{"formula": "YCu3Co4O12", "sg": "Im-3", "xc": "r²SCAN+U", "remark": "without LO-TO splitting", "top optical phonon [cm⁻¹]": 700}
{"formula": "ordered Mg₀.₅Cd₀.₂₅Zn₀.₂₅S", "sg": "No. 121", "case": "positive charge carriers (holes)", "xc": "r²SCAN + spin-orbit coupling", "Seebeck coefficient at 300 K (doping 1e+18 per cm³) [μV/K]": 631, "Seebeck coefficient at 300 K (doping 1e+19 per cm³) [μV/K]": 434, "Seebeck coefficient at 300 K (doping 1e+20 per cm³) [μV/K]": 248, "Seebeck coefficient at 300 K (doping 1e+21 per cm³) [μV/K]": 100}
{"formula": "Ga2SeS2", "sg": "Cc", "case": "at 300 K", "xc": "r²SCAN", "median free path (heat carriers) [nm]": 93, "median speed (heat carriers) [km/s]": 2.2, "median lifetime (heat carriers) [ps]": 39}
{"formula": "NbZrC₂", "sg": "No. 166", "xc": "r²SCAN", "energy of formation [eV per atom]": -0.8}